First-principles data

When I-Cu2S4W (I-42m, #121) is calculated with r2SCAN+rVV10, the density is 4.96 g cm⁻³, the signed distance to the hull of all other phases (positive above) is 35 meV per atom and the atomization energy per atom is 4.66 eV per atom.